DFT results

Q: What does ωB97X-D3(BJ) give for gaseous CdO⁻ (doublet, anion of: cadmium monoxide)?
A: The zero-point energy E_ZP is 0.023 eV and the vibrational constant ω_e is 377 cm⁻¹.

Q: What does LAK on r²SCAN geometries give for an O atom (bonded to 2 In and 2 Zn; 2.50 Å from the defect) at an O vacancy holding one H (charge +1; as H on metal; the missing O was bonded to 1 In and 3 Zn; nearest metals Zn at 1.9 Å, In at 1.9 Å, Zn at 2.0 Å, Zn at 3.1 Å and Zn at 3.2 Å) in reduced-density amorphous InGaZnO4 (ρ = 4.75 g cm⁻³) (remark: such values missed their lab check; a learned potential made the glass)?
A: The NQCC C_Q for ¹⁷O is -2.18 MHz.

Q: What does scalar-relativistic r²SCAN give for the Mg + Tl system (two neutral atoms in free space) (positive sign corresponds to δ+ on Tl, lowest electronic state obtained)?
A: The net electric dipole at a pair distance of 0.6 Å is 1.77 D, the net electric dipole at a pair distance of 0.7 Å is 2.45 D, the net electric dipole at a pair distance of 0.8 Å is 1.47 D, the net electric dipole at a pair distance of 0.9 Å is 0.74 D, the net electric dipole at a pair distance of 1 Å is -1.40 D and the net electric dipole at a pair distance of 1.1 Å is -0.96 D.

Task: estimate the HSE06 (partly with r²SCAN force constants) + T-matrix and Boltzmann transport result for As at the O position (AsO) in β-Ga2O3 (#12) (3-fold O site (bonded to 2 tetrahedral Ga), q = +1, without phonon–carrier scattering, defect density 1e20 cm⁻³) (remark: the same calculation in r2SCAN missed its lab check on dopants that give free carriers; the longest shear waves are probably too slow).
Answer: mean phonon-defect scattering rate at 1 THz (mass perturbation only) 0.057 ns⁻¹

Task: estimate the PBE0-D3(BJ)//ωB97X-D3(BJ) result for the Cl⁻ + RhCl3⁺ ion-pair channel of gas-phase RhCl4 under electron impact (remark: not checked against measurements; a ground state's spin is unsure).
Answer: thermochemical threshold at 0 K 8.34 eV

Task: estimate the ωB97M-V//ωB97X-D3(BJ) result for the gas-phase dissociation InF3(py)⁻ → InF3⁻ + pyridine (py: pyridine) (remark: not checked against measurements).
Answer: energy change on dissociation at 0 K 0.42 eV

Q: What does scalar-relativistic CCSD(T) give for the Ti + W system (two neutral atoms in free space) (lowest-energy electronic solution found, vs. two non-interacting atoms) (remark: not checked against measurements; lacks spin-orbit coupling, which matters here; less sure, as one determinant describes the pair poorly)?
A: The E_int at R = 1.6 Å is 1.687 eV, the E_int at R = 1.8 Å is -1.714 eV and the E_int at R = 2 Å is -1.978 eV.

Task: estimate the transition-state theory with Eckart tunneling on PBE0-D3(BJ)//ωB97X-D3(BJ) result for the gas-phase reaction Si(CH3)3(NHSi(CH3)3) + SiH3NHSiH3 → Si(CH3)3(N(SiH3)2) + Si(CH3)3(NH2) (second reactant: a molecular model of an imide bridge; surface modeled: silicon nitride) (remark: not checked against measurements).
Answer: decadic logarithm of the reaction rate constant in cm³ per molecule per second at 100 °C in the high-pressure limit -35.7, decadic logarithm of the reaction rate constant in cm³ per molecule per second at 200 °C in the high-pressure limit -31.8, decadic logarithm of the reaction rate constant in cm³ per molecule per second at 300 °C in the high-pressure limit -29.2 and decadic logarithm of the reaction rate constant in cm³ per molecule per second at 400 °C in the high-pressure limit -27.4

Task: estimate the r²SCAN+rVV10 result for a surface O atom (bonded to Si, and to Hf of the adsorbate; 0.2 Å below the adsorbate-free surface's top heavy atom; one of 3 alike) beside the adsorbed product of the step O-H* + (O)2Hf(NEtMe)2* → (O)3Hf(NEtMe)* + HNEtMe (earlier: Hf(NEtMe)4 binds at O-H and loses NEtMe as HNEtMe, then the grafted group loses NEtMe as HNEtMe to another O-H) on am-SiO2 with a surface OH concentration of 4.1 per nm² (0.69 nm⁻² coverage) (remark: one small patch, and a learned potential made the glass; the surface is metastable, as it has a lower form; the product may have lower forms).
Answer: internuclear distance of the oxygen-silicon bond 1.59 angstrom and O–Hf bond length to the adsorbate 2.07 angstrom

Q: What does RPBE-D3//r²SCAN+rVV10 give for CH3COOH* on bare InP(110) (not dissociated, surface concentration 0.68E14 cm-2) (remark: the same calculation in r2SCAN+rVV10 missed its lab check)?
A: The adsorption energy, negative when adsorption is favourable is -0.79 eV.

Q: What does LDA give for wurtzite GaN containing 8.33 at.% boron relative to total cations ((0001) film, 0% biaxial strain, Ga44B4N48 SQS cell, homogeneous polarization switching via the h-BN-like structure) (remark: the same calculation in r2SCAN+rVV10 missed its lab check; real films switch at far lower fields)?
A: The intrinsic coercive field from max. dE/dP along the path, forward switching is 40.9 MV/cm and the intrinsic switching field from the maximum slope of the energy path, backward is 41.7 MV/cm.

Task: estimate the ωB97M-V//r²SCAN+rVV10 result for the reaction C2H4(g) → C2H4* (addition to dangling bonds; one C atom bonds to each site) at two neighbouring atoms of a step's edge (bare Si and bare Si) on otherwise H-passivated 4H-SiC(000-1) surface with bilayer-high steps (2.62 nm² supercell) (remark: not checked against measurements; a structure isn't fully relaxed; its electronic state is in doubt).
Answer: reaction energy ΔE, separated reactants → product -3.98 eV

Task: estimate the HSE06-D3(BJ)//r²SCAN+rVV10 result for the reaction O-H* + Mo(C6H6)2 → O-Mo(C6H6)(C6H6·H)* on amorphous WO3 with 4.1 OH per nm² (a model of tungsten's native oxide) (1.46 nm² cell) (remark: r2SCAN+rVV10 missed its lab check on barriers; a lower path may exist; a spin crossing wasn't calculated; a structure isn't fully relaxed; its electronic state is in doubt; one patch of a glass that a learned potential made; the path was followed in a higher electronic state).
Answer: saddle-point energy relative to the isolated reactants -0.34 eV

Q: What does r²SCAN on r²SCAN+rVV10 geometries give for the adsorbed product of the step O-H* + O-AlMe2* → (O)2AlMe* + CH4 (earlier: AlMe3 monomer binds at O-H and loses Me as CH4) on hydroxylated α-Al2O3(0001), with 15.3 bridging OH per nm² (coverage 0.73 per nm²) (remark: the product may have lower forms)?
A: The vacuum level with the adsorbate relative to that of the adsorbate-free surface is 0.38 eV.

Q: What does harmonic transition-state theory on optB88-vdW//rev-vdW-DF2 give for the dissociation of adsorbed N2H4 into adsorbed NH2NH and H on O-precovered Mo(110) (8.0 O atoms per nm²) (supercell area of 1.12 nm²) (remark: the same calculation in rev-vdW-DF2 missed its lab check on clean surfaces' barriers; the barrier may be too high, as the path starts above the reactants' lowest state)?
A: The log10 of the forward rate coefficient in s⁻¹ at 200 °C is 2.0, the log10 of the forward rate coefficient in s⁻¹ at 300 °C is 3.8, the log10 of the forward rate coefficient in s⁻¹ at 400 °C is 5.1 and the log10 of the backward rate constant in site⁻¹ s⁻¹ at 300 °C and unit coverages is -2.5.

Q: What does optB88-vdW//rev-vdW-DF2 give for scission of SiFI2* into SiFI* and I* on the (011) face of PtSi terminated by Si (axes b < a < c) (remark: the same calculation in rev-vdW-DF2 missed its lab check; the saddle has no imaginary mode on a rigid slab)?
A: The activation energy (E_a) relative to the adsorbed reactant state is 0.09 eV.

Q: What does r²SCAN+rVV10 give for the reaction AsH3(g) → AsH2* + H* (dissociative adsorption; AsH2 goes to the Ga atom and H to the Ge atom) at the two atoms of one dimer (bare Ge and bare Ga) on clean Ge(001)-(2×1) (2.56 nm² supercell) (remark: this method missed its lab check on barriers; a higher saddle may lie on the way)?
A: The energy of the transition state above the separated reactants is 0.03 eV and the activation energy for the back reaction is 1.32 eV.

Task: estimate the transition-state theory on ωB97M-V//PBE0-D3(BJ) result for the gas-phase reaction Pd(hfac)2 + HF → PdF(hfac) + Hhfac (hfac: hexafluoroacetylacetonato) (remark: not checked against measurements; the saddle lies below the separated products; the barrier from the reactants' complex may be much higher).
Answer: log10 of the pseudo-first-order rate constant in s⁻¹ at 100 Pa of co-reactant and 200 °C -7.8, log10 of the pseudo-first-order rate constant in s⁻¹ at 100 Pa of co-reactant and 300 °C -4.5 and log10 of the pseudo-first-order rate constant in s⁻¹ at 100 Pa of co-reactant and 400 °C -2.3

Task: estimate the r²SCAN-D4/SMD//B3LYP-D4 result for the breaking of the Si-N bond by HF2⁻(aq) in SiN_x modeled as the cluster SiF3-NHSi(OH)3 (plus 3 explicit H2O, etchant conc. 1 M, proceeding associatively) (remark: this method missed its lab check).
Answer: G(TS4) − G(separated reactants) for Si–N cleavage with H transfer at 25 °C -46.7 kJ/mol and G_rel of the product complex (25 °C, reference: infinitely separated reactants) -100.2 kJ/mol

Q: What does ωB97M-V//ωB97X-D3(BJ) give for removal of one neutral oxygen atom from NbO(NH2)⁺ in vacuum to leave Nb(NH2)⁺ (remark: not checked against measurements; unsure, as CCSD(T) disagrees)?
A: The energy change on dissociation at 0 K is 6.82 eV.

Task: estimate the HSE06 result for N at the O position (NO) in monoclinic HfO2 (O site type: 3 × Hf at mean 2.08 Å, spin polarization 0 μB at q = +3 and 1 μB at q = +2, metastable minimum used for q = +2) (remark: one charge is never the lowest (negative U); a lower electronic state was found; one vibration describes it poorly; such values missed their lab check).
Answer: Huang–Rhys factor S for relaxation in charge state +3 from the geometry of charge state +2 29, effective mode energy in charge state +3, one-dimensional +3/+2 configuration coordinate 63 meV, Huang–Rhys factor S for relaxation in charge state +2 from the geometry of charge state +3 120 and effective mode energy in charge state +2, one-dimensional +3/+2 configuration coordinate 32 meV

Task: estimate the r²SCAN+rVV10 result for a full inhibitor layer of ethanol (bound by EtOH + OH* → C2H5O* + H2O) on amorphous TiO2 with 4.1 OH per nm² (1.46 nm² cell, 4.1 molecules per nm²) (remark: one patch of a glass that a learned potential made; sensitive to the site).
Answer: diameter of the largest gap after removing the most weakly bound molecule 3.3 angstrom, van der Waals footprint of the molecules as a fraction of the surface area 0.69, D_max of the openings in the layer 3.2 angstrom and average height of each molecule's highest atom above the surface 1.7 angstrom

Task: estimate the r²SCAN+rVV10 result for oxygen-deficient ferroelectric o-phase Hf0.5Zr0.5O2 (Pca2_1), uncompensated, O-site vacancy fraction 1.56% ((111) film, -2% biaxial strain, Hf16Zr16O63 SQS cell, single domain, axis 1 = long axis, axis 3 ∥ P (fluorite reference)) (remark: not checked against measurements).
Answer: elastic stiffness coefficient c11 (Voigt notation) 434 GPa, elastic stiffness coefficient c22 (Voigt notation) 409 GPa, elastic stiffness coefficient c33 (Voigt notation) 369 GPa, elastic stiffness coefficient c23 (Voigt notation) 135 GPa, elastic stiffness coefficient c13 (Voigt notation) 135 GPa and elastic stiffness coefficient c12 (Voigt notation) 183 GPa

Task: estimate the DLPNO-CCSD(T)/CBS//B3LYP-D4 plus ωB97M-V/SMD solvation result for Si(CH3)3(OSiH3) + HF → SiF(CH3)3 + SiH3(OH) (in water) (1 M undissociated species in pure water, implicit solvent only) (remark: checked against only a few measurements; the continuum hydrates HF too weakly).
Answer: reaction Gibbs energy Δ_rG at 25 °C -33.9 kJ/mol

Task: estimate the HSE06 on r²SCAN geometries result for an O atom (bonded to 3 Zn; 3.29 Å from the defect) at an O vacancy holding two H (charge +2; as one H on metal and a hydroxyl; the missing O was bonded to 2 In and 2 Zn; nearest metals In at 2.2 Å, In at 2.6 Å, Zn at 2.7 Å, Zn at 3.0 Å and In at 3.8 Å) in a-InGaZnO (In:Ga:Zn = 2:1:2) (remark: such values missed their lab check; a learned potential made the glass; the structure isn't a minimum in HSE06).
Answer: NQCC C_Q for ¹⁷O 5.07 MHz

Task: estimate the r²SCAN ΔSCF on r²SCAN+rVV10 geometries result for a C atom (bonded to 2 F and C, and to Si of the surface; one of 2 alike) of intact adsorbed hexafluorobutadiene on bare Si(100), with buckled dimers (p(2×2)) (coverage 0.85 per nm²) (remark: its lab check passed, but had no case like this).
Answer: carbon 1s ionisation energy referred to the adsorbate-free surface's vacuum level after calibration against a single measured line 293.04 eV

Task: estimate the PBE0-D3(BJ)/SMD//B3LYP-D4 with no outer waters result for the aqueous conversion of [SnCl(H2O)5]³⁺ (octahedral, singlet) to [SnCl(H2O)6]³⁺ (pentagonal bipyramidal, singlet) (H₂O(l) used to balance the equation) (remark: not checked against measurements).
Answer: standard Gibbs free energy change at 25 °C 16.9 kJ/mol

Q: What does rev-vdW-DF2 give for Al(CH3)3 adsorbed on an aluminum-terminated RuAl(100) slab precovered with 16.7 fluorine atoms per nm² (supercell area of 1.07 nm²) (remark: this method missed its lab check on clean surfaces; the surface itself rearranges; an adsorbed state may be short-lived; it binds differently on the clean surface)?
A: The shift in adsorption energy vs. the clean surface (positive if weaker) is 1.06 eV.

Task: estimate the LDA on r²SCAN geometries result for 1/2[1-10](110) slip in GaAs (#216) (remark: not checked against measurements).
Answer: unstable stacking fault energy γ_usf with in-plane relaxation also allowed 1405 mJ/m²

Task: estimate the transition-state theory on r²SCAN+rVV10 result for dichlorobis(cyclopentadienyl)hafnium adsorbed on a full inhibitor layer of acetylacetone (enol) (bound by Hacac → C5H7O2* + ½ H2; 2.7 per nm²), less one molecule per cell, on clean copper (111) surface (surface cell area 1.48 nm²) (remark: not checked against measurements; the inhibitors move aside, over an unknown barrier; with estimated vibrations).
Answer: Arrhenius E_a for molecular desorption at 250 °C 0.92 eV, log10 of the frequency factor for molecular desorption in s⁻¹ at 250 °C 17.6, base-10 logarithm of the rate constant for desorption of the intact molecule in s⁻¹ at 150 °C 6.6, base-10 logarithm of the rate constant for desorption of the intact molecule in s⁻¹ at 250 °C 8.8 and base-10 logarithm of the rate constant for desorption of the intact molecule in s⁻¹ at 350 °C 10.2

Task: estimate the r²SCAN result for the Σ27 (115)[1-10] symmetric tilt grain boundary in rock-salt TiC.
Answer: radius of the largest empty sphere, measured to the nearest atom center 2.19 angstrom

Q: What does r²SCAN give for a substitutional Mn atom (MnGe) in α-Ge?
A: The Bader charge of the Mn atom in charge state 0 is 0.62 e and the Bader charge of the Mn atom in charge state -1 is 0.64 e.